First-principles data

At the PBE level, Lu4CoNi2Ge12 (space group Pmm2) shows a formation energy per atom of -0.48 eV per atom.